monoclinic ZrO2 in P2_1/c, V_O-H_i complex, charge -1, at a 4-fold site of O, C1 symmetry, atom: the defect's H, with 3 Zr and 2 O as neighbours
functional: r2SCAN meta-GGA
remark: the structure may be metastable in r2SCAN
largest eigenvalue of the on-site force-constant matrix (all other atoms held fixed): 7.65 eV/Å²
intermediate principal value of the onsite force-constant tensor Φii (all other atoms clamped): 4.13 eV/Å²
minimum principal value of the onsite force-constant tensor Φii (all other atoms clamped): 1.35 eV/Å²
H − D isotopic difference in harmonic zero-point vibrational energy (ZPVE): 55 meV

alpha-Al2O3 in R-3c, C on Al's site next to interstitial H, charge 0, C3 symmetry, atom: the defect's H, with 1 C as neighbours
functional: r2SCAN meta-GGA
largest eigenvalue of the on-site force-constant matrix (all other atoms held fixed): 46.6 eV/Å²
intermediate principal value of the onsite force-constant tensor Φii (all other atoms clamped): 6.92 eV/Å²
minimum principal value of the onsite force-constant tensor Φii (all other atoms clamped): 6.90 eV/Å²
H − D isotopic difference in harmonic zero-point vibrational energy (ZPVE): 111 meV

alpha-quartz SiO2 in P3_221, B_Si-Mg_Si complex, charge -1, C1 symmetry, atom: the defect's B, with 3 O as neighbours
functional: r2SCAN meta-GGA
largest eigenvalue of the on-site force-constant matrix (all other atoms held fixed): 54.0 eV/Å²
intermediate principal value of the onsite force-constant tensor Φii (all other atoms clamped): 51.2 eV/Å²
minimum principal value of the onsite force-constant tensor Φii (all other atoms clamped): 14.2 eV/Å²

wurtzite AlN in P63mc, B on Al's site next to interstitial H, charge -1, Cs symmetry, atom: the defect's H, with 1 B and 2 Al as neighbours
functional: r2SCAN meta-GGA
largest eigenvalue of the on-site force-constant matrix (all other atoms held fixed): 20.7 eV/Å²
intermediate principal value of the onsite force-constant tensor Φii (all other atoms clamped): 10.1 eV/Å²
minimum principal value of the onsite force-constant tensor Φii (all other atoms clamped): 7.72 eV/Å²
H − D isotopic difference in harmonic zero-point vibrational energy (ZPVE): 98 meV

diamond cubic Si in Fd-3m, C_Si-Pt_Si complex, charge -1, Cs but nearly C3v symmetry, atom: the defect's C, with 3 Si and 1 Pt as neighbours
functional: r2SCAN meta-GGA
largest eigenvalue of the on-site force-constant matrix (all other atoms held fixed): 16.3 eV/Å²
intermediate principal value of the onsite force-constant tensor Φii (all other atoms clamped): 16.1 eV/Å²
minimum principal value of the onsite force-constant tensor Φii (all other atoms clamped): 10.2 eV/Å²

β-Si3N4, point defect O_i, charge +1, C1 symmetry, atom: the defect's O, with 1 N and 1 Si as neighbours
functional: r2SCAN meta-GGA
largest eigenvalue of the on-site force-constant matrix (all other atoms held fixed): 63.1 eV/Å²
intermediate principal value of the onsite force-constant tensor Φii (all other atoms clamped): 13.3 eV/Å²
minimum principal value of the onsite force-constant tensor Φii (all other atoms clamped): 5.93 eV/Å²

zinc-blende GaAs in F-43m, C on As's site next to interstitial H, charge 0, C3v symmetry, atom: the defect's C, with 1 H and 3 Ga as neighbours
functional: r2SCAN meta-GGA
largest eigenvalue of the on-site force-constant matrix (all other atoms held fixed): 32.7 eV/Å²
intermediate principal value of the onsite force-constant tensor Φii (all other atoms clamped): 15.1 eV/Å²
minimum principal value of the onsite force-constant tensor Φii (all other atoms clamped): 15.1 eV/Å²

monoclinic HfO2, Sn_Hf-O_i complex, charge +1, C1 symmetry, atom: the defect's O, with 1 O and 2 Hf as neighbours
functional: r2SCAN meta-GGA
largest eigenvalue of the on-site force-constant matrix (all other atoms held fixed): 25.2 eV/Å²
intermediate principal value of the onsite force-constant tensor Φii (all other atoms clamped): 14.9 eV/Å²
minimum principal value of the onsite force-constant tensor Φii (all other atoms clamped): 5.67 eV/Å²

c-In2O3, N_O-V_O complex, charge +1, C1 symmetry, atom: the defect's N, with 4 In as neighbours
functional: r2SCAN meta-GGA
largest eigenvalue of the on-site force-constant matrix (all other atoms held fixed): 21.3 eV/Å²
intermediate principal value of the onsite force-constant tensor Φii (all other atoms clamped): 15.1 eV/Å²
minimum principal value of the onsite force-constant tensor Φii (all other atoms clamped): 10.2 eV/Å²

4H-SiC in P6_3mc, B_C-O_i complex, 4H polytype, charge +1, Cs symmetry, atom: the defect's O, with 1 B and 2 Si as neighbours
functional: r2SCAN meta-GGA
largest eigenvalue of the on-site force-constant matrix (all other atoms held fixed): 41.0 eV/Å²
intermediate principal value of the onsite force-constant tensor Φii (all other atoms clamped): 23.2 eV/Å²
minimum principal value of the onsite force-constant tensor Φii (all other atoms clamped): 5.48 eV/Å²

2H-MoS2, H_i-H_i complex, 2H polytype, at the measured lattice, charge 0, Ci symmetry, atom: the other of the defect's two H, with 1 H as neighbours
functional: r2SCAN meta-GGA
largest eigenvalue of the on-site force-constant matrix (all other atoms held fixed): 31.9 eV/Å²
intermediate principal value of the onsite force-constant tensor Φii (all other atoms clamped): 1.26 eV/Å²
minimum principal value of the onsite force-constant tensor Φii (all other atoms clamped): 0.73 eV/Å²
H − D isotopic difference in harmonic zero-point vibrational energy (ZPVE): 57 meV

InGaZnO4 in P2/m, point defect N_i, Ga and Zn ordered in rows, charge +2, C1 symmetry, atom: the defect's N, with 2 O and 1 In as neighbours
functional: r2SCAN meta-GGA
remark: further local modes may be missing
largest eigenvalue of the on-site force-constant matrix (all other atoms held fixed): 50.9 eV/Å²
intermediate principal value of the onsite force-constant tensor Φii (all other atoms clamped): 32.2 eV/Å²
minimum principal value of the onsite force-constant tensor Φii (all other atoms clamped): 2.27 eV/Å²